Simulation summary

MgSnZnO$_{3}$ (space group P3m1, no. 156) by PBEsol => mean atomic volume 14 Å^3/atom
AuBiAsF (space group P3m1, no. 156) by PBE+D3(BJ) (remark: doubtful: the cell's symmetry or starting geometry may have kept it from a lower structure) => formation energy per atom -0.4 eV per atom
Co3NiC2 (space group Pm) by SCAN (remark: doubtful: it includes the strain energy of another functional's geometry) => formation energy per atom 0.2 eV per atom
In2Ga2AsSb3 (space group Cm) by PET-OMat-S+D3(BJ) (machine-learned potential) => incompressibility 48 GPa
2H-CuInO$_{2}$ by r²SCAN => calculated E$_{g}$ (direct) 1.181 eV
CuAu-ordered GaAlAs2 (space group P-4m2), -1% biaxial strain in the (001) plane by HSE06@PBE => calculated band gap 1.6 eV
SrPbTi$_{2}$O$_{6}$ (space group Cmcm, no. 63) by PBE (remark: doubtful) => conduction-band effective mass 0.67 m0
cubic antiperovskite Ca$_{3}$NP by PBEsol => elastic stiffness coefficient c$_{44}$ 49.41 GPa, Poisson's ratio ν$_{H}$ in the Hill approximation 0.173, longitudinal wave velocity of the polycrystalline aggregate 7.305 km s⁻¹, transverse elastic wave velocity in the polycrystal 4.592 km s⁻¹, θ$_{D}$^el 551.1 K